Q: What does PBEsol give for Cs$_6$BiSbS$_6$ (R3m)?
A: The onset of strong absorption (10 per μm) is 2.810 eV, the reflectance at 589 nm is 18.68 %, the refractive index at 589 nm is 2.522, the extinction coefficient at 589 nm is 0.002, the refractive index at 193 nm is 1.856 and the extinction coefficient at 193 nm is 1.412.

Task: estimate the TPSS result for rock-salt MgTe.
Answer: onset of strong absorption (10 per μm) 2.631 eV, reflectance at 589 nm 30.19 %, refractive index at 589 nm 3.439, extinction coefficient at 589 nm 0.000, refractive index at 193 nm 1.349 and extinction coefficient at 193 nm 2.696

Q: What does r2SCAN+D3(BJ) give for H4GeNI3 (R3) (remark: doubtful: it relaxed to a cell whose proportions differ from the given one's by over 8%)?
A: The onset of strong absorption (10 per μm) is 1.891 eV, the reflectance at 589 nm is 28.97 %, the refractive index at 589 nm is 3.192, the extinction coefficient at 589 nm is 0.634, the refractive index at 193 nm is 2.000 and the extinction coefficient at 193 nm is 0.778.

Task: estimate the mBJ result for AuAlSnSe$_4$ (I$\bar{4}$).
Answer: onset of strong absorption (10 per μm) 1.856 eV, reflectance at 589 nm 26.98 %, refractive index at 589 nm 2.813, extinction coefficient at 589 nm 0.933, refractive index at 193 nm 2.280 and extinction coefficient at 193 nm 1.571

Task: estimate the PBEsol result for Ca3Ga2O6 (I4/mmm) (+2% uniaxial strain along [100]).
Answer: onset of strong absorption (10 per μm) 4.387 eV, reflectance at 589 nm 13.38 %, refractive index at 589 nm 2.153, extinction coefficient at 589 nm 0.000, refractive index at 193 nm 2.625 and extinction coefficient at 193 nm 0.839

Task: estimate the GW (G0W0@r2SCAN) result for Rb$_2$CdGeSe$_4$ (I$\bar{4}$) (at the lattice parameters of K$_2$CdGeSe$_4$).
Answer: onset of strong absorption (10 per μm) 3.766 eV, reflectance at 589 nm 15.21 %, refractive index at 589 nm 2.279, extinction coefficient at 589 nm 0.000, refractive index at 193 nm 2.255 and extinction coefficient at 193 nm 1.133

Q: What does PBEsol give for K2CdGeSe4 (I-4)?
A: The onset of strong absorption (10 per μm) is 2.323 eV, the reflectance at 589 nm is 25.57 %, the refractive index at 589 nm is 3.042, the extinction coefficient at 589 nm is 0.100, the refractive index at 193 nm is 1.781 and the extinction coefficient at 193 nm is 1.800.

Task: estimate the mBEEF result for SrAg$_2$GeO$_4$ (I222).
Answer: onset of strong absorption (10 per μm) 3.259 eV, reflectance at 589 nm 14.05 %, refractive index at 589 nm 2.191, extinction coefficient at 589 nm 0.119, refractive index at 193 nm 1.687 and extinction coefficient at 193 nm 0.847

Q: What does HSE06+D3(BJ) give for TiS$_2$O$_6$ (P$\bar{3}$m1)?
A: The onset of strong absorption (10 per μm) is 4.025 eV, the reflectance at 589 nm is 12.66 %, the refractive index at 589 nm is 2.105, the extinction coefficient at 589 nm is 0.000, the refractive index at 193 nm is 1.066 and the extinction coefficient at 193 nm is 1.788.

Task: estimate the HSE06 result for Mg$_2$SiO$_4$ (P$\bar{3}$m1) (-2.25% axial strain along [1$\bar{1}$00] at fixed cross-section).
Answer: onset of strong absorption (10 per μm) 7.884 eV, reflectance at 589 nm 5.426 %, refractive index at 589 nm 1.607, extinction coefficient at 589 nm 0.000, refractive index at 193 nm 1.757 and extinction coefficient at 193 nm 0.000
In the lab, unstrained Mg2SiO4 (forsterite) shows a refractive index of 1.67 (at 589 nm, single value for birefringent crystal).

Q: What does PBEsol give for ZnGeO$_3$ ilmenite (-2.25% (11$\bar{2}$0) biaxial strain, out-of-plane dimension fixed)?
A: The onset of strong absorption (10 per μm) is 4.370 eV, the reflectance at 589 nm is 13.19 %, the refractive index at 589 nm is 2.140, the extinction coefficient at 589 nm is 0.000, the refractive index at 193 nm is 2.439 and the extinction coefficient at 193 nm is 0.705.

Q: What does r2SCAN+rVV10 give for CdCuMg2O4 (Pmm2)?
A: The onset of strong absorption (10 per μm) is 2.953 eV, the reflectance at 589 nm is 15.84 %, the refractive index at 589 nm is 2.319, the extinction coefficient at 589 nm is 0.076, the refractive index at 193 nm is 1.722 and the extinction coefficient at 193 nm is 1.059.